Relaxed structures from a DFT study of P on Ge's site next to Y on Ge's site in GeO2 (P3121)

They can include metastable forms, forms that only their symmetry keeps from distorting, and reference structures, such as a clean host or a free molecule. Many lattices were held, and may come from another functional. Learned potentials proposed many of the starting structures, and made any amorphous part.

A supercell with the defect (22 Ge, 48 O, 1 P and 1 Y atoms), relaxed in r2SCAN:
72
Lattice="0 -8.6383 -5.6746 0 8.6383 -5.6746 9.9746 0 5.6746" pbc="T T T"
Ge 2.393 0.011 -9.335
O 1.295 -1.27 -8.919
O 0.688 -3.905 -8.149
O 3.442 0.361 -7.959
Ge 1.359 -2.407 -7.591
Ge 3.862 1.971 -7.439
O 3.009 -2.65 -7.06
O 0.537 1.644 -6.987
O 5.511 1.823 -6.757
O 0.455 7.025 -6.267
O 0.524 -1.738 -6.202
O 5.484 -1.707 -6.223
O 2.978 2.626 -6.095
Ge 3.84 -1.957 -5.677
Ge 1.306 2.409 -5.607
Ge 1.588 -6.295 -5.525
P 6.254 2.399 -5.511
O 8.122 -0.293 -5.323
O 0.8 -4.758 -5.164
O 0.695 3.989 -5.216
O 3.246 -0.398 -5.149
O 5.563 3.703 -5.066
O 3.72 -3.056 -4.315
O 8.707 -2.795 -4.313
O 6.125 1.368 -4.341
O 3.632 5.559 -4.334
O 1.212 1.352 -4.203
O 1.449 -7.214 -4.031
Ge 7.224 0.031 -3.85
Ge 4.775 -4.348 -3.794
Ge 2.277 0.035 -3.747
Ge 4.586 4.276 -3.678
O 1.239 -1.296 -3.312
O 6.177 -1.249 -3.309
O 8.746 3.005 -3.254
O 3.791 -5.656 -3.177
O 3.58 2.968 -3.157
O 8.268 0.406 -2.513
O 0.76 -3.894 -2.407
O 5.717 -3.889 -2.398
O 3.33 0.354 -2.379
O 5.663 4.635 -2.362
Ge 1.352 -2.332 -1.909
Ge 6.361 -2.344 -1.938
Ge 8.888 1.923 -1.892
Ge 6.29 6.22 -1.937
Ge 3.894 1.901 -1.787
O 8.01 -2.67 -1.474
O 2.994 -2.567 -1.372
O 5.591 1.691 -1.419
O 7.928 5.933 -1.4
O 0.883 1.543 -1.176
O 5.517 -1.745 -0.522
O 8.039 2.535 -0.498
O 3.267 2.616 -0.313
O 7.674 -5.98 -0.211
Ge 8.839 -2.012 -0.076
Ge 8.776 6.766 -0.115
Ge 3.867 -1.951 0.009
Ge 6.394 2.301 0.03
O 8.072 -0.505 0.329
O 5.811 3.87 0.541
O 3.324 -0.395 0.583
O 8.696 -3.06 1.323
O 6.166 1.205 1.379
Ge 7.124 -0.219 1.783
Ge 9.602 4.401 1.814
Ge 9.766 -4.327 1.875
O 6.02 -1.517 2.255
O 8.573 3.13 2.269
O 8.124 -0.023 3.149
Y 8.884 1.787 3.852

A supercell with the defect (22 Ge, 48 O, 1 P and 1 Y atoms), relaxed in HSE06:
72
Lattice="0 -8.6383 -5.6746 0 8.6383 -5.6746 9.9746 0 5.6746" pbc="T T T"
Ge 2.402 0.006 -9.336
O 1.316 -1.263 -8.903
O 0.691 -3.884 -8.165
O 3.441 0.375 -7.971
Ge 1.352 -2.401 -7.59
Ge 3.861 1.969 -7.444
O 2.983 -2.648 -7.038
O 0.513 1.655 -6.98
O 5.492 1.815 -6.746
O 0.432 7.019 -6.282
O 0.497 -1.747 -6.221
O 5.46 -1.724 -6.239
O 2.962 2.611 -6.12
Ge 3.835 -1.974 -5.675
Ge 1.306 2.398 -5.617
Ge 1.578 -6.302 -5.522
P 6.246 2.376 -5.505
O 8.115 -0.325 -5.302
O 0.705 3.964 -5.206
O 0.815 -4.774 -5.134
O 3.249 -0.429 -5.132
O 5.564 3.676 -5.047
O 3.741 -3.076 -4.328
O 8.724 -2.822 -4.335
O 6.126 1.339 -4.346
O 3.658 5.546 -4.349
O 1.233 1.337 -4.23
O 1.469 -7.23 -4.044
Ge 4.784 -4.359 -3.798
Ge 2.28 0.029 -3.753
Ge 7.226 0.02 -3.845
Ge 4.594 4.273 -3.679
O 1.251 -1.287 -3.298
O 6.196 -1.252 -3.288
O 3.814 -5.655 -3.166
O 8.764 3.017 -3.239
O 3.59 2.985 -3.144
O 8.262 0.428 -2.528
O 0.753 -3.869 -2.415
O 5.725 -3.884 -2.421
O 3.312 0.379 -2.391
O 5.664 4.654 -2.379
Ge 6.355 -2.353 -1.936
Ge 1.344 -2.322 -1.907
Ge 8.879 1.928 -1.895
Ge 6.283 6.226 -1.939
Ge 3.881 1.907 -1.793
O 7.99 -2.671 -1.457
O 2.969 -2.554 -1.354
O 5.565 1.697 -1.415
O 7.908 5.956 -1.394
O 0.845 1.558 -1.157
O 5.496 -1.766 -0.539
O 8.012 2.522 -0.52
O 3.24 2.598 -0.329
O 7.661 -6.004 -0.211
Ge 8.831 -2.025 -0.074
Ge 8.77 6.756 -0.114
Ge 3.862 -1.961 0.009
Ge 6.382 2.288 0.018
O 8.07 -0.532 0.346
O 5.801 3.838 0.546
O 3.33 -0.42 0.6
O 8.714 -3.078 1.306
O 6.175 1.188 1.351
Ge 7.126 -0.218 1.783
Ge 9.62 4.395 1.809
Ge 9.775 -4.328 1.881
O 6.035 -1.507 2.265
O 8.601 3.131 2.271
O 8.111 0.006 3.142
Y 8.87 1.797 3.849

A supercell with the defect (22 Ge, 48 O, 1 P and 1 Y atoms), relaxed in PBEsol:
72
Lattice="0 -8.6383 -5.6746 0 8.6383 -5.6746 9.9746 0 5.6746" pbc="T T T"
Ge 2.391 0.015 -9.336
O 1.284 -1.268 -8.932
O 0.694 -3.909 -8.14
O 3.438 0.356 -7.95
Ge 1.36 -2.4 -7.592
Ge 3.854 1.976 -7.441
O 3.019 -2.647 -7.07
O 0.545 1.641 -6.997
O 5.512 1.819 -6.769
O 0.463 7.035 -6.256
O 0.532 -1.727 -6.194
O 5.493 -1.697 -6.209
O 2.982 2.639 -6.086
Ge 3.841 -1.954 -5.675
Ge 1.303 2.411 -5.607
Ge 1.59 -6.291 -5.529
P 6.257 2.398 -5.513
O 8.125 -0.286 -5.33
O 0.809 -4.743 -5.171
O 3.249 -0.385 -5.155
O 0.697 4.001 -5.225
O 5.573 3.721 -5.072
O 3.711 -3.052 -4.305
O 8.698 -2.793 -4.303
O 6.117 1.368 -4.33
O 3.617 5.563 -4.328
O 1.202 1.357 -4.193
O 1.44 -7.206 -4.027
Ge 4.777 -4.347 -3.794
Ge 7.229 0.029 -3.848
Ge 2.278 0.039 -3.745
Ge 4.588 4.283 -3.676
O 1.23 -1.295 -3.319
O 6.17 -1.252 -3.315
O 8.739 3.003 -3.265
O 3.78 -5.659 -3.191
O 3.576 2.966 -3.17
O 8.271 0.397 -2.502
O 0.761 -3.9 -2.394
O 5.716 -3.898 -2.386
O 3.333 0.348 -2.369
O 5.663 4.63 -2.349
Ge 1.353 -2.327 -1.907
Ge 6.361 -2.343 -1.936
Ge 8.888 1.927 -1.893
Ge 6.289 6.226 -1.934
Ge 3.895 1.906 -1.789
O 8.018 -2.678 -1.481
O 3.004 -2.567 -1.382
O 5.601 1.692 -1.429
O 7.934 5.925 -1.408
O 0.881 1.552 -1.187
O 5.527 -1.737 -0.509
O 8.051 2.54 -0.485
O 3.277 2.625 -0.307
O 7.688 -5.988 -0.218
Ge 8.841 -2.012 -0.076
Ge 8.776 6.763 -0.115
Ge 3.868 -1.948 0.01
Ge 6.395 2.301 0.031
O 8.072 -0.497 0.321
O 5.82 3.881 0.536
O 3.328 -0.381 0.575
O 8.691 -3.055 1.332
O 6.16 1.209 1.388
Ge 7.124 -0.221 1.783
Ge 9.606 4.402 1.817
Ge 9.773 -4.325 1.876
O 6.009 -1.521 2.247
O 8.583 3.122 2.277
O 8.12 -0.024 3.159
Y 8.885 1.782 3.85

A supercell with the defect (22 Ge, 48 O, 1 P and 1 Y atoms), relaxed in RPBE:
72
Lattice="0 -8.6383 -5.6746 0 8.6383 -5.6746 9.9746 0 5.6746" pbc="T T T"
Ge 2.368 0.015 -9.341
O 1.251 -1.278 -8.939
O 0.7 -3.946 -8.12
O 3.448 0.339 -7.957
Ge 1.366 -2.416 -7.587
Ge 3.863 1.972 -7.44
O 3.043 -2.667 -7.08
O 0.567 1.617 -6.997
O 5.553 1.821 -6.795
O 0.559 -1.709 -6.175
O 5.52 -1.677 -6.199
O 0.504 7.037 -6.237
O 3.003 2.65 -6.068
Ge 3.85 -1.937 -5.676
Ge 1.307 2.42 -5.6
Ge 1.586 -6.281 -5.538
P 6.275 2.431 -5.525
O 8.149 -0.25 -5.342
O 0.784 -4.723 -5.203
O 3.247 -0.351 -5.173
O 0.699 4.026 -5.229
O 5.573 3.76 -5.104
O 3.686 -3.029 -4.289
O 8.682 -2.766 -4.28
O 6.115 1.403 -4.329
O 3.589 5.575 -4.313
O 1.166 1.364 -4.172
O 1.397 -7.201 -4.026
Ge 7.228 0.039 -3.853
Ge 4.767 -4.333 -3.787
Ge 2.266 0.038 -3.742
Ge 4.581 4.285 -3.676
O 1.208 -1.308 -3.328
O 6.146 -1.245 -3.328
O 8.705 2.996 -3.269
O 3.745 -5.646 -3.192
O 3.559 2.959 -3.174
O 8.288 0.366 -2.494
O 0.776 -3.94 -2.395
O 5.727 -3.913 -2.368
O 3.356 0.317 -2.368
O 5.688 4.605 -2.35
Ge 1.367 -2.352 -1.911
Ge 6.371 -2.339 -1.935
Ge 8.896 1.916 -1.889
Ge 6.31 6.216 -1.93
Ge 3.906 1.894 -1.784
O 8.039 -2.682 -1.48
O 3.034 -2.606 -1.399
O 5.623 1.672 -1.421
O 7.966 5.897 -1.403
O 0.905 1.531 -1.204
O 5.544 -1.71 -0.499
O 8.075 2.565 -0.472
O 3.287 2.649 -0.303
O 7.713 -5.937 -0.215
Ge 8.851 -1.987 -0.065
Ge 8.798 6.777 -0.111
Ge 3.869 -1.942 0.007
Ge 6.407 2.324 0.044
O 8.089 -0.45 0.317
O 5.827 3.924 0.529
O 3.314 -0.359 0.554
O 8.661 -3.034 1.353
O 6.144 1.239 1.422
Ge 7.123 -0.205 1.793
Ge 9.589 4.406 1.824
Ge 9.751 -4.326 1.871
O 5.998 -1.516 2.251
O 8.535 3.134 2.272
O 8.148 -0.041 3.163
Y 8.897 1.786 3.844
